crystal; symmetry; method; result
KGa₂Al₂; I4/mmm; r²SCAN; "phonon-limited resistivity at 300 K along the best direction 10.02 μΩ cm; ratio of the highest to the lowest resistivity by direction 4.71; phonon-limited resistivity at 77 K by Ziman's formula in r2SCAN 1.87 μΩ cm; rise of the phonon-limited resistivity with temperature at 300 K in r2SCAN 0.37 % per K; Drude lifetime of the electrons at 300 K in r2SCAN 15.2 fs; plasma energy in r2SCAN 4.87 eV"
YAg2; I4/mmm; r²SCAN+rVV10; "spin polarisation of the current, negative for the minority spin 0.0 %; root-mean-square Fermi velocity 6.72 10⁵ m/s; lowest plasma frequency of any direction 4.33 eV; resistivity times mean free path 16.4 10⁻¹⁶ Ω m²; resistivity times mean free path, along the best axis 15.8 10⁻¹⁶ Ω m²; resistivity times mean free path, along the worst axis 17.7 10⁻¹⁶ Ω m²"